Calculated properties

Task: estimate the MGGAC result for the (110) face of LiScPdSn [F-43m] (9.1 Å thin film).
Answer: work function 2.8 eV

Task: estimate the r²SCAN result for the neutral Co(Ni) defect in Co2PtNiAl4 [R-3m] (32-atom host supercell, chemical potentials taken from the elemental phases).
Answer: formation energy 0.3 eV

Task: estimate the PBEsol result for a neutral Cl vacancy (6-fold site) in Cs3CdCl5 [I4/mcm] (36-atom cell).
Answer: net spin moment of the cell 1 μB and largest spin moment on one atom 0.220 μB

Q: What does HSE06 give for As substituting for Se (site 2 of 2) in MgZnSe2 [Pmc21] (1 in 16) (remark: doubtful: it includes the strain energy of another functional's geometry)?
A: The substitution energy is 2.7 eV.

Task: estimate the optB88-vdW result for the neutral v(Co) defect (site 1 of 3) in Ti6TaCo5 [Immm] (24-site supercell).
Answer: density of states within about 0.4 eV of the Fermi level 1.012 states/eV per atom, net spin moment of the cell 0.006 μB and largest spin moment on one atom 0.003 μB

Q: What does r²SCAN give for Hg substituting for Al in delafossite AgAlO2 [R-3m] (1 in 7)?
A: The lattice constant a is 2.955 Å, the lattice constant c is 18.44 Å, the mean distance from the doped site to its 6 nearest neighbours is 2.230 Å and the change in volume per atom is 5.519 %.

Q: What does r²SCAN give for the (100) surface of Ta6Nb5 [C2/m] (11.7 Å film)?
A: The work function is 3.5 eV.

Q: What does r²SCAN give for the Ir(In) defect in CuAu-type copper indium sulfide (1 out of 8)?
A: The lattice constant a is 3.902 Å, the lattice constant c is 5.467 Å, the mean distance from the doped site to its 4 nearest neighbours is 2.318 Å and the change in volume per atom is -1.902 %.

Task: estimate the r²SCAN+rVV10 result for SnVPtS6 [Cm] (remark: doubtful: it includes the strain energy of another functional's geometry).
Answer: formation energy -0.7 eV/atom

Task: estimate the rSCAN result for the neutral S(Se) defect in MgPbSSe [P-6m2] (32-site supercell).
Answer: computed widest gap near the Fermi level 1.036 eV and computed gap between filled and empty levels 1.036 eV

Q: What does r²SCAN give for a neutral Y-on-Cr antisite in YMnCrSi2 [I-4m2] (25-atom cell)?
A: The density of states within about 0.4 eV of the Fermi level is 0.467 states/eV per atom, the spin polarisation near the Fermi level is -10.77 %, the net spin moment of the cell is 4.205 μB and the largest spin moment on one atom is 3.438 μB.

Task: estimate the r²SCAN+D3(BJ)-ATM result for the neutral Al(P) defect (site 3 of 8) in GaAl7P8 [P3m1] (48-site supercell).
Answer: computed widest gap near the Fermi level 0.422 eV